According to AM05, tetragonal As1 Ga4 P2 Sb1 (P-42m, #111) has a ΔHf of -0.27 eV atom⁻¹. At the DFT (LDA) level, monoclinic Nb1 O8 Ti1 V2 (Pm, #6) (remark: doubtful: it includes the strain energy of another functional's geometry) shows a ΔHf of -2.89 eV atom⁻¹. At the PET-OMat-S (machine-learned potential) level, SnGeSi6 (P1) (P1 order with 56% unlike pairs) shows a ΔHf of 0.08 eV atom⁻¹. At the MACE-MPA-0 (machine-learned potential) level, tetragonal Ca1 O6 Ru2 Sr1 (P4/mmm, #123) shows a ΔHf of -1.85 eV atom⁻¹. According to DFT (LDA), tetragonal Co1 Pb2 Se4 Zn1 (P4/mmm, #123) (remark: doubtful: it includes the strain energy of another functional's geometry) has a ΔHf of -0.02 eV atom⁻¹. At the WC level, NiZnTi2O6 (R3) (remark: doubtful: it includes the strain energy of another functional's geometry) shows a ΔHf of -2.42 eV atom⁻¹. At the DFT-PBE level, tetragonal Ge1 O8 Si2 Zr1 (I-4m2, #119) shows a ΔHf of -2.44 eV atom⁻¹. At the vdW-DF-cx level, In2PSb (P-4m2) shows a ΔHf of -0.08 eV atom⁻¹. At the DFT-PBEsol level, monoclinic Nb1 S7 Se1 W3 (Pm, #6) (remark: doubtful: it includes the strain energy of another functional's geometry) shows a ΔHf of -0.93 eV atom⁻¹. At the DFT-PBEsol level, CaIrO3 (I4/mcm) (remark: doubtful: it includes the strain energy of another functional's geometry) shows a ΔHf of -1.65 eV atom⁻¹. According to MACE-MPA-0+D3(BJ) (machine-learned potential), rhombohedral Ag1 Cu3 O2 (R-3m, #166) has a ΔHf of -0.35 eV atom⁻¹. At the DFT-PBE level, tetragonal B1 In1 P2 (P-4m2, #115) shows a ΔHf of 0.04 eV atom⁻¹. At the optB88-vdW level, cubic Na1 O6 Y1 Zr2 (Fm-3m, #225) (remark: doubtful: it includes the strain energy of another functional's geometry) shows a ΔHf of -3.27 eV atom⁻¹. At the DFT-PBEsol level, tetragonal Pt1 Sc1 Ta1 Zn1 (P4mm, #99) shows a ΔHf of -0.44 eV atom⁻¹. At the r²SCAN+SOC level, Th3Cd5 (Cmcm) (remark: doubtful: it includes the strain energy of another functional's geometry) shows a ΔHf of -0.14 eV atom⁻¹. According to PET-OMat-S (machine-learned potential), monoclinic C1 In1 N2 Ti2 (Cm, #8) has a ΔHf of -0.63 eV atom⁻¹. According to rev-vdW-DF2, LiCoPO4 (Pnma) has a ΔHf of -1.98 eV atom⁻¹. At the DFT-r2SCAN level, Zr2Ag (I4/mmm) (remark: doubtful: it includes the strain energy of another functional's geometry) shows a ΔHf of -0.11 eV atom⁻¹. At the PET-OMat-S (machine-learned potential) level, tetragonal Cu3 Ni1 (P4/mmm, #123) shows a ΔHf of 0.01 eV atom⁻¹. At the DFT-r2SCAN level, tetragonal Fe1 Mn2 Ni1 (P4/mmm, #123) (remark: doubtful: it includes the strain energy of another functional's geometry) shows a ΔHf of 0.00 eV atom⁻¹. According to r²SCAN+rVV10, orthorhombic Al1 B5 P6 (Amm2, #38) has a ΔHf of 0.06 eV atom⁻¹. According to MACE-MPA-0 (machine-learned potential), TiOsSb (P31m) has a ΔHf of -0.17 eV atom⁻¹. At the PBE+D3(BJ) level, In3GaTe4 (P3m1) shows a ΔHf of -0.26 eV atom⁻¹. At the DFT-PBE level, tetragonal C8 Nd1 Ni2 Tb1 (I4/mmm, #139) shows a ΔHf of 0.81 eV atom⁻¹.